Computed values

Within DFT-r2SCAN, rhombohedral copper hafnium oxide (Cu2HfO3) (space group R3c) is found to have a density of 7.31 g/cm³, an energy above competing phases of 112 meV/atom and a cohesive energy of 5.82 eV/atom.

tetragonal Mo3GeAs4 (space group P-4n2) was studied in r2SCAN+rVV10, where its density equals 8.57 g/cm³, its cohesive energy equals 4.43 eV/atom and its states at Fermi level equals 0.07 per eV per atom.

monoclinic vanadium aluminum carbide (VAl4C4) (space group P21/m) was studied in DFT-r2SCAN, where its density equals 3.48 g/cm³, its energy above competing phases equals 152 meV/atom, its cohesive energy equals 5.65 eV/atom and its states at Fermi level equals 0.15 per eV per atom.

monoclinic platinum phosphide (Pt17P22) (space group C2/c) (NM calculation) was studied in r2SCAN+rVV10, where its density equals 10.87 g/cm³, its cohesive energy equals 5.31 eV/atom and its states at Fermi level equals 0.247 per eV per atom.

Zr3C (space group R3) was studied in DFT-r2SCAN, where its density equals 6.31 g/cm³, its energy above competing phases equals 22 meV/atom, its cohesive energy equals 6.70 eV/atom and its states at Fermi level equals 0.40 per eV per atom.

LaFeZn2Ga4 (space group P-4m2) was studied in DFT-PBEsol, where its density equals 7.08 g/cm³, its energy above competing phases equals 142 meV/atom and its states at Fermi level equals 0.43 per eV per atom.

Sr5V6O18 (space group Cmmm) (no spin) was studied in DFT-r2SCAN, where its density equals 5.21 g/cm³, its cohesive energy equals 5.98 eV/atom and its states at Fermi level equals 0.265 per eV per atom.

Within r2SCAN+rVV10, monoclinic manganese copper zinc phosphide (MnCuZnP2) (space group P21/c) is found to have a density of 6.06 g/cm³, an energy above competing phases of 86 meV/atom, a cohesive energy of 3.55 eV/atom and a states at Fermi level of 0.32 per eV per atom.

Within DFT-r2SCAN, triclinic RbInGeCl6 (space group P-1) is found to have a density of 2.87 g/cm³, an energy above competing phases of 17 meV/atom and a cohesive energy of 3.09 eV/atom.

Within revTPSS, Ta2Ru3 (space group Pnma) is found to have a density of 14.56 g/cm³ and a states at Fermi level of 0.42 per eV per atom.

tetragonal Zr8CoPd6Au2Pb8 (space group P-42m) was studied in DFT-PBEsol, where its density equals 10.78 g/cm³, its energy above competing phases equals 100 meV/atom and its states at Fermi level equals 0.38 per eV per atom.

Within DFT-r2SCAN, cubic cobalt rhodium selenide (CoRh2Se4) (space group Fd-3m) is found to have a density of 7.01 g/cm³, an energy above competing phases of -21 meV/atom and a cohesive energy of 4.14 eV/atom.